First-principles data

alpha-cristobalite SiO2 (101) surface carrying 4.9 × 10¹⁴ single silanols/cm², band of the antisymmetric C-H stretch of CH3 bonded to Si (6 modes per cell) at the reacting site before the step O-SiMe3* + WF6 → O-WF5* + SiMe3F (earlier: SiMe3(NMe2) binds at O-H and loses NMe2 as HNMe2), simulation cell of 1.6 nm² by rev-vdW-DF2 (remark: not checked against measurements) -> I_IR per cell (E ⊥ surface) 14 km/mol